ordered ZnSe0.125Te0.875 (space group No. 115) | PET-OMat-S (machine-learned potential) | elastic stiffness c44: 28.53 GPa | VRH Poisson's ratio: 0.298 | longitudinal wave velocity of the polycrystalline aggregate: 3.638 km s⁻¹ | isotropic aggregate V_S: 1.953 km s⁻¹ | θ_D from elastic constants: 211.8 K
WMoCoAl (space group No. 216) | r²SCAN | ρ_calc: 10.90 g cm⁻³ | mean nearest-neighbour distance: 2.626 Å | unit cell dimension a: 6.063 Å | mean distance d_avg of the 8 nearest atoms from the Co site: 2.626 Å
Pt3Pd (space group No. 139), (001) in-plane biaxial strain of +3% | PET-OMAD-S (machine-learned potential) (remark: without LO-TO splitting) | highest Γ-point phonon frequency: 208 cm-1
MgYPt4 (space group No. 216) | PET-OMat-S (machine-learned potential) | longitudinal wave velocity of the polycrystalline aggregate: 4.269 km s⁻¹ | isotropic aggregate V_S: 2.220 km s⁻¹ | θ_D from elastic constants: 281.3 K